crystal & symmetry & system & method & relative energy of the half-Heusler phase [meV atom⁻¹] \\
\hline
tetragonal LiAlSi & No. 129 & type: half-Heusler & PBEsol & -65 \\